At the MS-B86bl level, a (101) thin film of TaCu (~10 Å slab cut parallel to {221} of the cubic parent structure, with Ag occupying the outermost Cu sites) shows a N(E) within ~0.2 eV of EF of 0.752 states/eV per atom.